Computed values

## VGaS₂Se₂ in P2/m
PBE+D3(BJ) results
average volume per atom: 19 Å³/atom